Simulation summary

Mg₂ScNbO₆ (R3) | r²SCAN + spin-orbit coupling | valence spin splitting: 25 meV | conduction spin splitting: 58 meV
C20H14Br4N6O6 (P-1) | r²SCAN + spin-orbit coupling | valence spin splitting: 0.00 meV | valence spin splitting coefficient α: 0.00 eV Å | conduction spin splitting: 0.00 meV | conduction spin splitting coefficient α: 0.00 eV Å
Y3AsO7 (Cmcm) | r²SCAN + spin-orbit coupling | valence spin splitting: 0.00 meV | valence spin splitting coefficient α: 0.00 eV Å | conduction spin splitting: 0.00 meV | conduction spin splitting coefficient α: 0.00 eV Å
Bi(BF₄)₃ (P6₃/m) | r²SCAN + spin-orbit coupling | valence spin splitting: 0.00 meV | valence spin splitting coefficient α: 0.00 eV Å | conduction spin splitting: 0.00 meV | conduction spin splitting coefficient α: 0.00 eV Å
C₁₂H₁₆N₂O₅S (P1̄) | r²SCAN + spin-orbit coupling | valence spin splitting: 0.00 meV | valence spin splitting coefficient α: 0.00 eV Å | conduction spin splitting: 0.00 meV | conduction spin splitting coefficient α: 0.00 eV Å
Ti2O(PO4)2 (P-1) | r²SCAN + spin-orbit coupling | valence spin splitting: 0.00 meV | valence spin splitting coefficient α: 0.00 eV Å | conduction spin splitting: 0.00 meV | conduction spin splitting coefficient α: 0.00 eV Å
KLaCdBr6 (P-31c) | r²SCAN + spin-orbit coupling | valence spin splitting: 0.00 meV | valence spin splitting coefficient α: 0.00 eV Å | conduction spin splitting: 0.00 meV | conduction spin splitting coefficient α: 0.00 eV Å
Y₇PBr₁₂ (R3̄) | r²SCAN + spin-orbit coupling | valence spin splitting: 0.00 meV | valence spin splitting coefficient α: 0.00 eV Å | conduction spin splitting: 0.00 meV | conduction spin splitting coefficient α: 0.00 eV Å